Simulation summary

| Formula | System | Functional | Remark | Core-electron binding energy shift ΔCEBE of Ga 2p from the Ga mean in the defect-free film [eV] |
|---|---|---|---|---|
| low-density non-crystalline InGaZnO4 (mass density 5.53 g/cm³) | Ga atom (neighbours O at 1.84, 1.86 and 1.89 Å; H at 1.65 Å; nearest metal Zn at 2.86 Å; 1.65 Å from the defect) at an O vacancy holding two H (charge 0; as two H on metals; the missing O was bonded to 1 In and 2 Ga; nearest metals Ga at 1.6 Å, In at 2.2 Å, Ga at 2.5 Å, Zn at 2.9 Å and Ga at 3.6 Å) | HSE06 ΔSCF on r2SCAN geometries | not checked against measurements; a learned potential made the glass | -0.03 |